Within DFT-PBEsol, the band of the bend of OH bonded to two Hf (the 3rd highest in wavenumber of 4 such; one mode per cell) at the reacting site before the step (O)2HfCl2* + H2O → (O)2HfCl(OH)* + HCl (earlier: HfCl4 binds at O-H and loses Cl as HCl, then the grafted group loses Cl as HCl to another O-H) on hydroxylated (-111) surface of monoclinic HfO2 with 2.3 terminal OH/nm² and 2.3 bridging OH/nm² (slab model with a cell area of 1.3 nm²) (remark: such values missed their lab check in r2SCAN+rVV10) is found to have a band position (harmonic approximation) of 978 cm⁻¹.
Within r2SCAN+rVV10, a loss peak (mostly the symmetric Ge-H stretch of GeH3 bonded to Ge) in the infrared difference spectrum (after less before, reacting groups only, field normal to the surface, 20 cm-1 line width) of the step GeH3* → GeH* + H2(g) (at the two atoms of one dimer (Ge-GeH3 and Ge-H)) on (001) face of silicon (2×1 structure, rest of the surface covered with H) (slab model with a cell area of 2.4 nm²) (remark: the product may have lower forms) is found to have a band position (harmonic approximation) of 2125 cm⁻¹.
The band of the bend of GeH bonded to three Ge (4 modes per cell) at the reacting site after the step GeH4(g) → GeH3* + H* (at two bonded surface atoms (bare Ge and bare Ge)) on otherwise H-saturated Ge(110) surface (slab model with a cell area of 1.4 nm²) was studied in rev-vdW-DF2 (remark: the product may have lower forms), where its intensity-weighted centroid of the harmonic frequencies equals 542 cm⁻¹.
The band of the rock of CH3 bonded to Si (mixed with the motion of the slab's own bonds; the higher in wavenumber of 2 such; 3 modes per cell) at the reacting site after the step C-H* + SiMe3(NMe2) → C-SiMe3* + HNMe2 on diamond(111), with one H on each top C atom (0.9 nm² cell) was studied in rev-vdW-DF2 (remark: the product may have lower forms; less sure, as it couples to atoms that were held), where its intensity-weighted centroid of the harmonic frequencies equals 834 cm⁻¹.
The band of the O-H stretch of hydrogen-bonded OH bonded to Si (one mode per cell) at the reacting site after the step O-H* + SiPh(OMe)3 → O-SiPh(OMe)2* + MeOH on amorphous SiO2 surface carrying 4.1 × 10¹⁴ OH/cm² (slab model with a cell area of 1.5 nm²) was studied in DFT-PBEsol (remark: such values missed their lab check in r2SCAN+rVV10; one small patch, and a learned potential made the glass; the product may have lower forms), where its band position (harmonic approximation) equals 3278 cm⁻¹.
The band of the Al-O stretch of OH bonded to two Al (mixed with the motion of the slab's own bonds; 3 modes per cell) at the reacting site after the step O-H* + HfCl4 → O-HfCl3* + HCl on hydroxyl-covered (0001) face of alpha-Al2O3 with 15.3 bridged OH groups/nm² (slab model with a cell area of 1.4 nm²) was studied in rev-vdW-DF2 (remark: such values missed their lab check in r2SCAN+rVV10; the product may have lower forms; less sure, as it couples to atoms that were held), where its intensity-weighted centroid of the harmonic frequencies equals 683 cm⁻¹.
Within PBEsol at r2SCAN's lattice, an In vacancy defect adjacent to Si substituting for In (VIn–SiIn) in InP (charge -2, Cs symmetry, local vibrational mode: the 2nd highest of 6 found about its light atoms) (remark: further local modes may be missing) is found to have a harmonic wavenumber for a supercell of 64 lattice sites with single-k-point sampling of 386 cm⁻¹.
gaseous MnO2 (name: manganese dioxide) was studied in ωB97X-D3(BJ), where its ω_1 (harmonic, 3 modes in ascending order) equals 275 cm⁻¹, its ω_2 (harmonic, 3 modes in ascending order) equals 970 cm⁻¹ and its ω_3 (harmonic, 3 modes in ascending order) equals 1049 cm⁻¹.
Within PBEsol at r2SCAN's lattice, Li substituting for Ga (LiGa) in GaN (charge 0, Cs but nearly C3v symmetry, local vibrational mode: the 3rd highest of 5, mostly of atoms other than the defect's Li, in a phonon gap) (remark: its lab check passed, but had no case like this) is found to have a harmonic wavenumber ν̃ of 425 cm⁻¹.
gaseous HfH2⁻ (doublet, anion of: hafnium dihydride) was studied in ωB97X-D3(BJ), where its ω_1 (harmonic, 3 modes in ascending order) equals 340 cm⁻¹, its ω_2 (harmonic, 3 modes in ascending order) equals 1333 cm⁻¹ and its ω_3 (harmonic, 3 modes in ascending order) equals 1448 cm⁻¹.
gaseous SnOBr⁺ (singlet, rearranged, cation of: bromooxotin) was studied in ωB97X-D3(BJ), where its ω_1 (harmonic, 3 modes in ascending order) equals 156 cm⁻¹, its ω_2 (harmonic, 3 modes in ascending order) equals 601 cm⁻¹ and its ω_3 (harmonic, 3 modes in ascending order) equals 654 cm⁻¹.
The band of the symmetric N-H stretch of weakly hydrogen-bonded NH2 bonded to Si (7 modes per cell) at the reacting site before the step N-H* + MoF6 → N-MoF5* + HF on β-Si3N4(0001) with 6.0 NH2 and 6.0 NH per nm² (1.5 nm² cell) was studied in rev-vdW-DF2 (remark: such values missed their lab check in r2SCAN+rVV10), where its intensity-weighted centroid of the harmonic frequencies equals 3392 cm⁻¹.